Calculated properties

| Compound | System | Method | Remark | N 1s binding energy plus the adsorbate-free surface's work function, minus the same level's binding energy for N bonded to N in gas-phase N2O [eV] |
|---|---|---|---|---|
| clean c-TaN(100) with a distorted structure | N atom (bonded to N, and to Ta of the surface) of intact adsorbed N2O, coverage 0.65 per nm² | PBEsol ΔSCF on r2SCAN+rVV10 geometries | not checked against measurements; the thin slab distorts; the surface is metastable, as it has a lower form; the slab is probably too thin, so it may be 0.4 eV off; at best metastable, as a reacted form is lower | -7.62 |